First-principles data

r2SCAN gives ScAgSe2 (space group P3m1) an E_f of -1.27 eV per atom.
HSE06 gives Sn2MnTe2F2 (space group P-4m2, tetragonal) an E_f of -1.12 eV per atom.
optB88-vdW predicts that Ta2Nb3Pt (space group Cmmm, orthorhombic) (remark: doubtful: it includes the strain energy of another functional's geometry) has an E_f of -0.23 eV per atom.
RPA@r²SCAN gives wurtzite cadmium oxide (initial structure: wurtzite) an E_f of -1.18 eV per atom. Experimentally, CdO (cubic, Fm-3m) has a formation enthalpy of -60.86 kcal/mol (298 K).
PBEsol predicts that Ca3Au2Cd2Sb4 (space group P-3m1, trigonal) has an E_f of -0.65 eV per atom.
BLYP gives HfZr2Ru4Ge2Si2 (space group Immm, orthorhombic) (remark: doubtful: it includes the strain energy of another functional's geometry) an E_f of -0.54 eV per atom.
PET-OMat-S (machine-learned potential) gives Mo2IrCo5 (space group Amm2, orthorhombic) an E_f of -0.11 eV per atom.
WC predicts that gamma-lead tetragermanate has an E_f of -1.62 eV per atom.
r2SCAN predicts that Sr2CuMn3P4 (space group P-4m2, tetragonal) has an E_f of -0.71 eV per atom.
LAK predicts that SrCd3Au4 (space group P3m1, trigonal) (remark: doubtful: it includes the strain energy of another functional's geometry) has an E_f of -0.32 eV per atom.
LDA predicts that LaAg4In (space group Cmmm) (remark: doubtful: it includes the strain energy of another functional's geometry) has an E_f of -0.23 eV per atom.
WC predicts that MgCdCu3Ga (space group P63mc, hexagonal) has an E_f of -0.21 eV per atom.
SevenNet-l3i5 (machine-learned potential) predicts that Al4PSb3 (space group R3m, rhombohedral) has an E_f of -0.24 eV per atom.
mBEEF predicts that LaCoBi2 (space group P4/nmm, tetragonal) (remark: doubtful: it includes the strain energy of another functional's geometry) has an E_f of -0.56 eV per atom.
SevenNet-0 (machine-learned potential) predicts that HgCd5Se3Te3 (space group Pm, monoclinic) has an E_f of -0.48 eV per atom.
RPA@r²SCAN gives Al5Ga3N8 (space group C222, orthorhombic) an E_f of -0.95 eV per atom.
BEEF-vdW predicts that Ti3MoCo2 (space group P-3m1, trigonal) (remark: doubtful: it includes the strain energy of another functional's geometry) has an E_f of -0.30 eV per atom.
RPA@r²SCAN predicts that CoAl2 (space group Fm-3m, cubic) has an E_f of -0.20 eV per atom.
r2SCAN gives CaBeNH (space group P3m1) an E_f of -0.75 eV per atom.
r²SCAN-L gives Ag2SnGeSi2P6 (space group P1) (P1 order with 43% unlike pairs) (remark: doubtful: it includes the strain energy of another functional's geometry) an E_f of -0.05 eV per atom.
HSE06 predicts that Sn4SbAs2 (space group P1, triclinic) (remark: doubtful: it includes the strain energy of another functional's geometry) has an E_f of 0.04 eV per atom.
WC gives Pb4TaNbO9 (space group P3c1, trigonal) (remark: doubtful: it includes the strain energy of another functional's geometry) an E_f of -2.02 eV per atom.
r2SCAN gives Ga2CrTeO8 (space group Cmmm, orthorhombic) an E_f of -1.80 eV per atom.
MACE-MPA-0 (machine-learned potential) gives Ni2Se3 (space group Cmcm, orthorhombic) (remark: doubtful: it includes the strain energy of another functional's geometry) an E_f of -0.16 eV per atom.
r2SCAN predicts that Hf3NbCu4 (space group P4/mmm, tetragonal) (remark: doubtful) has an E_f of -0.03 eV per atom.
r2SCAN gives Ti3MoC4 (space group R-3m) an E_f of -0.82 eV per atom.
PET-OMat-S (machine-learned potential) predicts that RhAuCu4 (space group Pmmm, orthorhombic) has an E_f of 0.02 eV per atom.
PBEsol predicts that Mg4Pd3Cu (space group Cmmm, orthorhombic) has an E_f of -0.54 eV per atom.
r2SCAN gives YbH4As2 (space group I41/amd, tetragonal) an E_f of -0.29 eV per atom.
HSE06 predicts that ZrIr6Al (space group P4/mmm, tetragonal) has an E_f of -0.67 eV per atom.
HSE06 predicts that Co2PdPtNi5 (space group P-1, triclinic) (ordering with P-1 symmetry, 0% of pairs unlike) (remark: doubtful: it includes the strain energy of another functional's geometry) has an E_f of -0.21 eV per atom.
vdW-DF3-opt1 predicts that Ag2CuSn2 (space group I4mm, tetragonal) has an E_f of 0.06 eV per atom.